First-principles data

Within optPBE-vdW, a neutral Nb-on-Hf antisite in Hf2ZrNbN4 (space group P4/mmm) (32-atom cell) is found to have a density of electronic states g(E) within roughly 0.4 eV on either side of the Fermi level of 0.383 states/eV per atom.

Co on the Si site in magnesium orthosilicate (Mg2SiO4) (space group P-3m1, #164) (substituted fraction x = 1/6) was studied in hybrid DFT (HSE06), where its computed E_LUMO − E_HOMO equals 3.062 eV, its total magnetic moment per cell equals 5 Bohr magnetons and its maximum site-projected spin moment equals 3.196 Bohr magnetons.

Sr2Ca4La (space group P3m1) was studied in PBEsol+SOC, where its density of electronic states g(E) within roughly 0.4 eV on either side of the Fermi level equals 1.439 states/eV per atom.

Within vdW-DF2, a neutral Al-on-Y antisite in YScAl2N4 (space group P2/m) (32-atom cell, from the pure elements) (remark: doubtful: it includes the strain energy of another functional's geometry) is found to have an E_f of -0.11 eV.

Within DFT (PBEsol), a neutral Y monovacancy (3-fold site) in Si1 Y3 (space group Pnma, #62) (cell size N_atoms = 32) is found to have a density of electronic states g(E) within roughly 0.4 eV on either side of the Fermi level of 1.236 states/eV per atom.

Within hybrid DFT (HSE06), a neutral Al vacancy in Sc4AgZn2Al (space group R-3m) (32-atom cell) is found to have a density of electronic states g(E) within roughly 0.4 eV on either side of the Fermi level of 0.567 states/eV per atom.

Within DFT (r2SCAN), an Ag3 Rh1 Zn4(110) slab (space group P4/mmm, #123) (film 6.5 angstroms in thickness) (remark: doubtful) is found to have a density of electronic states g(E) within roughly 0.2 eV on either side of the Fermi level of 0.305 states/eV per atom.

Within hybrid DFT (HSE06), Ge4 Hf1 Ni2 Ti1 (space group P4mm, #99) is found to have a density of electronic states g(E) within roughly 0.4 eV on either side of the Fermi level of 0.478 states/eV per atom.

a Mo9 Ta2(100) slab (space group P-1, #2) (film 15.5 angstroms in thickness) was studied in HISS+SOC (remark: doubtful: it includes the strain energy of another functional's geometry), where its specific surface energy equals 3.92 J/m2.

The (110) face of lead hexafluorozirconate (PbZrF6) (space group Cmme, #67) (film 12.5 angstroms in thickness) was studied in vdW-DF-C09 (remark: doubtful: it includes the strain energy of another functional's geometry), where its specific surface energy equals 0.55 J/m2.

Within optPBE-vdW, a neutral La monovacancy (16-fold site) in Ga2 La5 Ru3 (space group I213, #199) (40 atoms per supercell, pure elements as reference) (remark: doubtful: it includes the strain energy of another functional's geometry) is found to have an E_f of 2.73 eV.

Y on the La site (20-fold site) in La1 Ni1 Pt2 (space group C2/m, #12) (substituted fraction x = 1/9) was studied in SOGGA, where its density of electronic states g(E) within roughly 0.4 eV on either side of the Fermi level equals 0.777 states/eV per atom, its degree of spin polarisation around EF equals -5.34 %, its total magnetic moment per cell equals 1.938 Bohr magnetons and its maximum site-projected spin moment equals 0.206 Bohr magnetons.